Simulation summary

Q: What does r2SCAN meta-GGA give for NaGaTe2 (space group Cmc21)?
A: The formation energy is -0.69 eV/atom.

Q: What does strained cells' levels (r²SCAN, without spin-orbit coupling) give for β-As2Mg3 (space group P-3m1, trigonal) (temperature: 900, bands: hse06, carriers: electrons, doping: 19)?
A: The electrons' deformation potential is 2.3 eV.

Task: estimate the Boltzmann equation in r²SCAN+rVV10 result for Al2AsGeK (space group P2/m, monoclinic).
Answer: share of the lattice thermal conductivity that is tunnelling between modes at 300 K by the Boltzmann equation in r2SCAN 2.51 %, ratio of the lattice thermal conductivity in r2SCAN with dispersion forces at 300 K in the best direction to that in the worst 2.9, lattice thermal conductivity in r2SCAN with dispersion forces at 300 K in the worst direction 2.82 W/(m K), mean width of the phonons, as a share of their frequency, in r2SCAN with dispersion forces at 300 K 1.1 % and mean lattice thermal conductivity at 300 K by the Boltzmann equation in r2SCAN 6.11 W/(m K)

Q: What does TASK give for In3S4Zn (space group R-3m, rhombohedral)?
A: The theoretical excess of the least direct gap over the band gap in TASK is 0.00 eV.

Task: estimate the r2SCAN meta-GGA result for a (10-10) slab of CHf3Sc2Si3 (space group P63/mcm, hexagonal).
Answer: surface energy 1.78 J/m2

Task: estimate the r2SCAN meta-GGA result for N2YZr (space group R-3m, rhombohedral).
Answer: density 6.57 g/cm³, cohesive energy 6.82 eV/atom and states at Fermi level 0.233 per eV per atom

Q: What does HSE06+D3 give for CsZnInAs2 (space group P42/mmc)?
A: The theoretical band gap is 0.71 eV.

Task: estimate the HSE06 hybrid DFT result for BCu2InS4 (space group I-4, tetragonal).
Answer: volume 17.7 Å³/atom

Q: What does r2SCAN meta-GGA give for Hf3Ta7C6 (space group R-3m)?
A: The formation energy is -0.78 eV/atom.

Q: What does HSE06 hybrid DFT give for CaPb4Se5 (space group P4/nmm)?
A: The theoretical least direct gap is 1.00 eV.

Q: What does r2SCAN meta-GGA give for CGaSc2 MAX phase?
A: The formation energy is -0.62 eV/atom.

Q: What does Boltzmann equation in r²SCAN give for AlBe2F7 (space group R-3, rhombohedral) (temperature: 300, grain: 20)?
A: The mean lattice thermal conductivity at 300 K by the Boltzmann equation in r2SCAN is 5.51 W/(m K), the lattice thermal conductivity in its worst direction at 300 K by the Boltzmann equation in r2SCAN is 4.13 W/(m K), the ratio of the best direction's lattice thermal conductivity to the worst's at 300 K by the Boltzmann equation in r2SCAN is 1.50, the mean width of the phonons, as a share of their frequency, at 300 K by the Boltzmann equation in r2SCAN is 2.35 %, the share of the lattice thermal conductivity that is tunnelling between modes at 300 K by the Boltzmann equation in r2SCAN is 7.54 % and the mean lattice thermal conductivity in r2SCAN at 300 K in grains of 20 nm is 3.6 W/(m K).

Task: estimate the perturbation theory (r²SCAN) result for CuIr2LiSn2Zr2 (space group R3m, rhombohedral) (temperature: 600, bands: hse06, carriers: holes, doping: 19).
Answer: electronic permittivity, as AMSET was given it 20.6

Task: estimate the r²SCAN+rVV10 result for O6Ta2Tl3 (space group P63/mcm, hexagonal).
Answer: volume 17.1 Å³/atom

Task: estimate the Boltzmann equation in the hybrid HSE06 result for gamma-GeMg2O4 (temperature: 300).
Answer: mean lattice thermal conductivity at 300 K by the Boltzmann equation in HSE06 31.52 W/(m K), lattice thermal conductivity in its worst direction at 300 K by the Boltzmann equation in HSE06 31.52 W/(m K), ratio of the best direction's lattice thermal conductivity to the worst's at 300 K by the Boltzmann equation in HSE06 1.00, mean width of the phonons, as a share of their frequency, at 300 K by the Boltzmann equation in HSE06 0.87 % and share of the lattice thermal conductivity that is tunnelling between modes at 300 K by the Boltzmann equation in HSE06 2.20 %

Q: What does r²SCAN+rVV10 give for Al2O8P2S6W3 (space group P321, trigonal)?
A: The density is 4.82 g/cm³, the energy above competing phases is 32 meV/atom and the cohesive energy is 5.87 eV/atom.

Q: What does r²SCAN+U give for AlBaLiO12Si3V2 (space group P21, monoclinic)?
A: The shear modulus is 45 GPa and the Young's modulus is 118 GPa.

Q: What does perturbation theory (r²SCAN) give for KBaBiUO7 (space group Ama2)?
A: The electronic permittivity, as AMSET was given it is 4.9.

Task: estimate the HSE06 with spin-orbit coupling where it matters, at 300 K result for CsKS (space group F-43m).
Answer: density-of-states mass of the holes in HSE06 10.76 mₑ

Q: What does G0W0 from PBEsol give for Co6FePt3 (space group C2/m, monoclinic) (start: PBEsol)?
A: The lifetime of electrons at 2 eV by G0W0 from PBEsol is 2.8 fs, the inelastic mean free path of electrons at 2 eV by G0W0 from PBEsol is 2.2 nm, the lifetime of holes at 2 eV by G0W0 from PBEsol is 2.1 fs, the inelastic mean free path of holes at 2 eV by G0W0 from PBEsol is 0.4 nm, the inelastic mean free path of electrons at 5 eV by G0W0 from PBEsol is 1.3 nm and the ratio of majority to minority electrons' paths at 2 eV by G0W0 from PBEsol is 10.9.

Q: What does r2SCAN meta-GGA give for SrAg6Al4Ge2O12 (space group Cm)?
A: The least plasma energy over polarisations is 0.32 eV, the ratio of the second-greatest to the greatest of the three principal plasma energies is 1, the share of sunlight that a flat surface absorbs is 54 %, the transmittance of daylight through a film 10 nm thick is 88 %, the plasmonic quality −ε1/ε2 at 633 nm is 0.00 and the reflectance at 633 nm is 44 %.

Q: What does r²SCAN+rVV10 give for Bi4Pd (space group P4/mmm, tetragonal)?
A: The density is 11.03 g/cm³, the energy above competing phases is 57 meV/atom, the cohesive energy is 3.00 eV/atom and the states at Fermi level is 0.37 per eV per atom.

Task: estimate the r2SCAN meta-GGA result for a (102) slab of LiNi2P2 (space group I4/mmm, tetragonal) (spin-paired calculation).
Answer: surface energy 0.98 J/m2

Q: What does isotropic Eliashberg theory in r²SCAN give for N7TaZr6 (space group R-3, rhombohedral)?
A: The superconducting temperature by isotropic Eliashberg theory is 17.5 K.